r2SCAN predicts that ordered AlP0.2As0.2Sb0.6 (space group R3m) (remark: doubtful: it includes the strain energy of another functional's geometry) has an E_f of -0.36 eV per atom.